Simulation summary

transition-state theory on r²SCAN+rVV10 run on BPSG oxide with atomic ratios B/Si = 3/14 and P/Si = 2/14 (simulation cell Si28B6P4O75), one HCl molecule (remark: not checked against measurements; the glass is a bond-switching model; for the intact gas, which may also react with the glass; uncertain by an order of magnitude or more; a real film may be far more permeable; in some cells the gas reacts beyond the saddle, or the top is approximate, as no saddle converged) finished: log10 of the permeability in mol/(m s Pa) (dilute gas, 200 °C, median over 5 cells) = -26.1, log10 of the permeability in mol/(m s Pa) (dilute gas, 400 °C, median over 5 cells) = -22.9, log10 of the permeability in mol/(m s Pa) (dilute gas, 900 °C, median over 5 cells) = -19.6
transition-state theory on r²SCAN+rVV10 run on glassy InGaZnO4, one H2 molecule (remark: not checked against measurements; a learned potential made the glass; for the intact gas, which may also react with the glass; uncertain by an order of magnitude or more; a real film may be far more permeable; in some cells a lower path may be missing, or the gas reacts beyond the saddle) finished: log10 of the permeability in mol/(m s Pa) (dilute gas, 25 °C, median over 5 cells) = -45.0, log10 of the permeability in mol/(m s Pa) (dilute gas, 200 °C, median over 5 cells) = -33.4, log10 of the permeability in mol/(m s Pa) (dilute gas, 400 °C, median over 5 cells) = -27.6